Calculated properties

We ran DFT (PBEsol) on Si₄CSn₂Ge (space group #8) and found that its mean nearest-neighbor distance d_NN(Ge) is 2.372 angstrom and its mean nearest-neighbor distance d_NN(Sn) is 2.344 angstrom.
When ordered Sn₀.₄Ge₀.₆S₀.₂Te₀.₈ (space group #8) is calculated with r2SCAN meta-GGA, the mean nearest-neighbor distance d_NN(Ge) is 2.454 angstrom.